Computed values

When GeHfMg2O6 (space group R3, No. 146) (+3.6% uniaxial strain along [0001]) is calculated with PBEsol, the hole mass (harmonic mean over directions) is 1.496 m_e, the energy relative to the unstrained cell is 8.282 meV/atom and the uniaxial stress, positive in tension is 7.364 GPa. We ran HSE06 on CuGaCl4 (space group I-4) and found that its energy of formation is -1.07 eV/atom. We ran HSE06 on Br3RbTi (space group P63/mmc, No. 194) (-2.4% biaxial strain in the (11-20) plane, other dimensions held) (remark: doubtful: the k-mesh, or the interpolation on it, may be too coarse) and found that its net moment is 0.20 μB/atom. We ran vdW-DF2 on Hf4Pt2In5 (space group P2/m) and found that its calculated band gap is 0.00 eV. When GeHfSiW (space group P21/m, No. 11) is calculated with PET-OMat-S (machine-learned potential) (remark: doubtful: it relaxed to a cell whose proportions differ from the given one's by over 8%), the bulk modulus is 154 GPa. When Cu6Ni (space group C2/m, No. 12) (-1.5% uniaxial strain along [010]) is calculated with r2SCAN+rVV10, the density of states within about 0.2 eV of the Fermi level is 0.406 states/eV per atom, the energy relative to the unstrained cell is 1.323 meV/atom and the uniaxial stress, positive in tension is -2.809 GPa. We ran r²SCAN on Au3Zn (space group Immm, No. 71) and found that its reflectance at 589 nm is 74.36 %, its refractive index at 589 nm is 1.230, its extinction coefficient at 589 nm is 3.770, its refractive index at 193 nm is 1.567 and its extinction coefficient at 193 nm is 1.498. We ran HSE06 on MoO4P (space group Cmcm, No. 63) (at 15 GPa) (remark: not the ground state) and found that its net moment is 0.50 μB/atom. When Ga2Mo3Ru3 (space group R3m, No. 160) (+2% biaxial strain in the (0001) plane) is calculated with PBEsol, the calculated band gap is 0.00 eV. When CaGe2O8Pb3 (space group C2, No. 5) is calculated with DD-r2SCANH, the calculated smallest direct gap is 4.912 eV. We ran SevenNet-0 (machine-learned potential) on MoPt5Cu4 (space group P4/mmm) (+2% biaxial strain in the (001) plane, other dimensions held) and found that its energy relative to the unstrained cell is 16.33 meV/atom and its mean in-plane stress, positive in tension is 8.674 GPa. We ran PBEsol on ordered Ge0.5Si3.5C (space group Imm2, No. 44) (at 6 GPa) and found that its longest distance from C to its first shell of neighbours is 1.916 Å and its change in volume is -12.24 %. When BaNiO2 (space group Cmcm, No. 63) (+2.4% biaxial strain in the (100) plane) is calculated with AK13 (remark: doubtful), the mean electron mass is 2.23 m_e. When Mg2Zn4SSe5 (space group Cm) is calculated with HSE06, the calculated smallest direct gap is 2.803 eV. We ran PBEsol on BrCl3GaNa (space group Cm, No. 8) (Cm order with 50% unlike pairs) and found that its density is 2.631 g/cm³ and its mean distance to the nearest neighbour is 2.333 Å. When TlH2N (space group P21/m) is calculated with r2SCAN+rVV10, the hole mass (harmonic mean over directions) is 0.792 m_e.